Compound & Case & Method & Remark & Mean ICOHP of the intact back bonds to C before the modification (lifted surface Si bonded to 3 H of the added atoms) [eV] & Mean ICOHP of the intact back bonds to C after the modification (lifted surface Si bonded to 3 H of the added atoms) [eV] \\
\hline
4H-polytype SiC(000$\bar{1}$) with a single H on each top C atom, after it has adsorbed 8.1 H per nm² & 0.98 nm² cell & r2SCAN+rVV10 & a rebuilt layer, which a real surface needn't reach; from a provisional projection; on the hexagonally stacked one of this polytype's two terraces & -7.27 & -6.68 \\